amorphous mixed oxide of indium, gallium and zinc in the atomic proportions 3:2:1, H atom (of a hydroxyl; nearest O at 0.979 and 1.95 Å; its O has Ga at 1.82 Å (which has 4 O), In at 2.20 Å (4 O)) at interstitial H (charge -1; as a hydroxyl; nearest metals Ga at 2.4 Å, In at 2.8 Å, In at 3.0 Å, In at 3.2 Å and Ga at 3.2 Å); LAK on r2SCAN geometries (remark: such values missed their lab check, which had only other elements; a learned potential made the glass; it may ionize in a larger cell; metals trap two of the electrons, and in HSE06 such forms are almost never as stable as charge +1; includes a lasting rearrangement of the glass); NQCC C_Q for ²H 0.253 MHz; electric field gradient asymmetry parameter 0.06
amorphous mixed oxide of indium, gallium and zinc in the atomic proportions 4:1:1, H atom (neighbours In at 1.84 Å (which has 5 O), In at 2.00 Å (5 O); nearest O at 2.66 and 2.83 Å) at an O vacancy holding one H (charge +1; as H on metal; the missing O was bonded to 3 In; nearest metals In at 2.1 Å, In at 2.2 Å, In at 2.9 Å, In at 3.7 Å and In at 3.7 Å); r²SCAN (remark: such values missed their lab check, which had only other elements; a learned potential made the glass; the sign means little, as η is near 1); NQCC C_Q for ²H 0.038 MHz; electric field gradient asymmetry parameter 0.90